Calculated properties

Cu_{Mo} in 2H-molybdenum ditelluride (P63/mmc, no. 194) (1/8 substitution) was studied in HSE06 (remark: doubtful), where its cell spin magnetic moment equals 1 μB and its largest local magnetic moment (spin contribution) equals 0.284 μB. Neutral Va_{As} (site 4 of 4) in In7N2PAs4 (Imm2, no. 44) (calculated in a cell of 28 atoms) was studied in r²SCAN, where its average outward relaxation of the first-neighbor shell around the defect equals -0.158 angstrom and its maximum displacement of a host atom from its unrelaxed position equals 0.818 angstrom. Within r2SCAN+SOC, a (100) slab of V8Ir (I4/mmm, no. 139) (t_film = 13.3 Å) is found to have a near-Fermi-level density of states (DOS, window half-width ≈ 0.2 eV) of 1.091 states/eV per atom. BaAg2TiF8 (P2/m, no. 10) was studied in HISS, where its calculated maximum gap around the Fermi energy equals 4.907 eV and its calculated electronic gap between occupied and empty levels equals 4.907 eV.